Simulation summary

Si(100)(2×1)-H (one H atop each dimer atom) with 6.8 Cl per nm² substituted for H, removal of one surface atom as SiCl2(g), 1.18 nm² supercell by RPBE//r²SCAN+rVV10 (remark: not checked against measurements; an upper bound) => lowest-energy removal cost among the sites examined, any ligands taken off the surface 4.00 eV
initially unpassivated platinum (111) surface with oxygen adsorbed to an areal density of 5.0 atoms/nm², removal of one surface atom as Pt(g), 0.80 nm² supercell by RPBE//r²SCAN+rVV10 (remark: not checked against measurements; an upper bound) => lowest-energy removal cost among the sites examined, any ligands taken off the surface 4.92 eV